First-principles data

We ran HSE06+D3 on RhAlBr6 [C2] and found that its calculated minimum direct band gap is 3.124 eV.
When ScPdAg₄ [F-43m] is calculated with MACE-MPA-0 (machine-learned potential), the formation energy per atom is -0.10 eV/atom.
When D022 TaAl₃ [I4/mmm] is calculated with EAM (force field) (remark: without LO-TO splitting), the maximum zone-center phonon frequency (no LO-TO splitting) is 277 cm-1.
When MgSc₂Ir [P4/mmm] is calculated with HSE03+SOC, the calculated band gap Eg is 0.00 eV.
We ran r²SCAN+D3(BJ) on SiCl₄ [I-42m] and found that its V/N is 28.4 Å³ per atom.
We ran HSE06 on Mg₆ZnO₇ [I4/mmm] (+2.4% (110) biaxial strain) and found that its calculated minimum direct band gap is 5.178 eV.
We ran LDA on GeCd₂Zn₃O₆ [R3] and found that its V/N is 13.1 Å³ per atom.
When ordered Ga₀.₂₅Al₀.₇₅As₀.₂₅Sb₀.₇₅ [Amm2] (at 2 GPa) is calculated with PBEsol, the lowest Γ-point phonon frequency excluding acoustic modes (imaginary reported as negative) is 39.71 cm-1.